interstitial H atom in the vicinity of the a-La<sub>2</sub>O<sub>3</sub>/a-HfO<sub>2</sub> interface, amorphous HfO<sub>2</sub> layer, 5.2 Å away from interface 1, bonded to 1 oxygen when the charge is +1 and to 3 hafnium when it is -1 by HISS (remark: one site in one model; shallow levels aren't counted) -> most stable defect charge state with the Fermi energy at the amorphous La<sub>2</sub>O<sub>3</sub> valence-band edge 1 e, stable charge state at the CBM of amorphous La<sub>2</sub>O<sub>3</sub> -1 e
interstitial H near the interface of amorphous La2O3 on amorphous SiO2, 1.6 Å into the amorphous La2O3 from interface 2, bonded to 1 La + 1 O at charge +1, bonded to 4 La at charge -1 by hybrid DFT (HSE06) (remark: one site in one model; shallow levels aren't counted; includes a wider rearrangement of the stack; its depth differs with its charge) -> most stable defect charge state with the Fermi energy at the amorphous La<sub>2</sub>O<sub>3</sub> valence-band edge 1 e, stable charge state at the CBM of amorphous La<sub>2</sub>O<sub>3</sub> -1 e